{"compound": "3-atom Re cluster on θ-TaN(0001) with a full layer of NH in the sites of the next N", "method": "PBEsol", "remark": "an idealized termination; the same calculation in r2SCAN+rVV10 missed its lab check; reactions weren't searched for, so a lower one may exist", "ΔE (surface-bond-breaking vs lowest-energy intact configuration) [eV]": -1.85}
{"compound": "Al6 supported on H-capped Si(111), with a single H atom per top-layer Si atom", "method": "r2SCAN+rVV10", "remark": "this method missed its lab check; reactions weren't searched for, so a lower one may exist", "ΔE (surface-bond-breaking vs lowest-energy intact configuration) [eV]": -2.98}